First-principles data

Ti$_{3}$Cu$_{4}$Al$_{2}$ in P6$_{3}$/mcm / r²SCAN / mean atomic volume 14 Å^3/atom
VCoPt$_{2}$ in P4/mmm / r²SCAN / mean atomic volume 14 Å^3/atom